DFT results

## GaAlB2N4 (Pm)
PBEsol on HSE06 bands+SOC results
μn (directional avg., T = 300 K): 52.09 cm²/Vs
directionally averaged electron mobility in the plane of the applied strain at T = 300 K: 63.15 cm²/Vs
μe at 300 K (⊥ strained plane): 29.96 cm²/Vs
hole mobility μh at 300 K (averaged over directions): 105.8 cm²/Vs
hole mobility at 300 K averaged over directions in the strained plane: 40.81 cm²/Vs
hole mobility perpendicular to the strained plane at 300 K: 235.8 cm²/Vs

## chalcopyrite ZnSnN₂, under uniaxial strain of -1% in the [001] direction
PBEsol on HSE06 bands+SOC results
μn (directional avg., T = 300 K): 2418 cm²/Vs
μe along the stress axis at 300 K: 2467 cm²/Vs
μn (⊥ stress, avg., 300 K): 2393 cm²/Vs
hole mobility μh at 300 K (averaged over directions): 64.58 cm²/Vs
hole mobility parallel to the applied stress at 300 K: 67.75 cm²/Vs
mean hole mobility transverse to the applied stress at 300 K: 62.99 cm²/Vs
experiment: ZnSnN2 (phase not stated): electron mobility 10 cm²/(V s) (highest obtained, unintentionally n-type, defective film on yttria-stabilized zirconia)

## Sr2SSe (P4/mmm)
PBEsol on HSE06 bands+SOC results
μn (directional avg., T = 300 K): 48.29 cm²/Vs
electron mobility (⊥ c, 300 K): 49.65 cm²/Vs
electron mobility along the c axis at 300 K: 45.58 cm²/Vs

## rutile SnO₂ (P4₂/mnm, No. 136), (100)-plane biaxial strain: -1%
PBEsol on HSE06 bands+SOC results
μn (directional avg., T = 300 K): 355.0 cm²/Vs
directionally averaged electron mobility in the plane of the applied strain at T = 300 K: 375.9 cm²/Vs
μe at 300 K (⊥ strained plane): 313.4 cm²/Vs
experiment: SnO2 (P42/mnm): electron mobility 260 cm²/(V s) (single crystal, undoped)

## zincblende MgTe, (111)-plane biaxial strain: -3%
PBEsol on HSE06 bands+SOC results
μn (directional avg., T = 300 K): 335.0 cm²/Vs
directionally averaged electron mobility in the plane of the applied strain at T = 300 K: 314.2 cm²/Vs
μe at 300 K (⊥ strained plane): 376.5 cm²/Vs
hole mobility μh at 300 K (averaged over directions): 71.79 cm²/Vs
hole mobility at 300 K averaged over directions in the strained plane: 96.25 cm²/Vs

## AlAs, (111)-plane biaxial strain: -1%
PBEsol on HSE06 bands+SOC results
μn (directional avg., T = 300 K): 493.2 cm²/Vs
directionally averaged electron mobility in the plane of the applied strain at T = 300 K: 467.9 cm²/Vs
μe at 300 K (⊥ strained plane): 543.7 cm²/Vs
hole mobility μh at 300 K (averaged over directions): 282.3 cm²/Vs
hole mobility at 300 K averaged over directions in the strained plane: 369.9 cm²/Vs
hole mobility perpendicular to the strained plane at 300 K: 107.1 cm²/Vs
experiment: unstrained AlAs (zincblende, F-43m): electron mobility 294 cm²/(V s) (300 K, drift mobility), hole mobility 100 cm²/(V s)

## Ti₂N₂O (I4/mmm, No. 139)
PBEsol on HSE06 bands+SOC results
μn (directional avg., T = 300 K): 303.3 cm²/Vs
electron mobility (⊥ c, 300 K): 454.0 cm²/Vs
electron mobility along the c axis at 300 K: 1.905 cm²/Vs
hole mobility μh at 300 K (averaged over directions): 134.2 cm²/Vs
μh,ab (300 K): 200.4 cm²/Vs
hole mobility μh along [001] at 300 K: 1.806 cm²/Vs

## N (Immm)
PBEsol on HSE06 bands+SOC results
μn (directional avg., T = 300 K): 10.27 cm²/Vs